First-principles data

HSE06 run on O vacancy near the SiO2/GaN interface, polar faces of GaN, 2.5 Å into the amorphous SiO2 from interface 1, the Ga face, (0001), of GaN against SiO2 (remark: one site in one model; the defect moves or rebonds away from this site; this method missed its lab check) finished: transition level above valence band of GaN (+2/0) = 1.67 eV
r2SCAN run on Ga dangling bond (backed by three N) after S addition, near the interface of Si3N4 on the polar faces of GaN, 0.6 Å into the GaN from interface 1, the Ga face, (0001), of GaN against Si3N4 (remark: one site in one model; a lower structure may be missing; the passivant also bonds to other atoms; its rebonding leaves an atom further out short of a bond; the same calculation in HSE06 missed its lab check) finished: transition level above valence band of GaN (+1/-1) = 1.20 eV
HSE06 run on Ga-site vacancy close to the HfO2/GaN(0001) interface, 1.6 Å into the GaN from interface 2, the N face, (000-1), of GaN against HfO2, at a site bonded to 4 N (remark: one site in one model; the defect moves or rebonds away from this site; includes a wider rearrangement of the stack; not converged with the cell's size; this method missed its lab check) finished: transition level above valence band of GaN (+4/+2) = 1.09 eV, transition level below conduction band of GaN (+4/+2) = 2.12 eV, transition level above valence band of amorphous HfO2 (+4/+2) = 1.76 eV, transition level below conduction band of amorphous HfO2 (+4/+2) = 3.79 eV
HISS run on an N vacancy with added H and F near the interface of Al2O3 on GaN(0001), 1.5 Å into the GaN from interface 1, the Ga face, (0001), of GaN against Al2O3 (remark: one site in one model; a metastable level in HSE06; includes a wider rearrangement of the stack; an unsure charge correction; the same calculation in HSE06 missed its lab check) finished: transition level above valence band of GaN (-2/-3) = 4.03 eV